amorphous InGaZnO4 (cooled at 3 K/ps), O atom (bonded to 3 Ga; 3.03 Å from the defect) at an O vacancy (charge 0; the missing O was bonded to 1 In, 1 Ga and 2 Zn; nearest metals Zn at 1.7 Å, Ga at 1.8 Å, Zn at 2.3 Å, In at 2.4 Å and Zn at 2.9 Å); DFT (r2SCAN) (remark: not checked against measurements; a learned potential made the glass; with the core hole its sign may differ); initial-state O 1s core-level binding energy shift relative to the O average in the defect-free film -0.19 eV; O 1s binding energy shift in the initial-state approximation, relative to the same atom without the defect 0.00 eV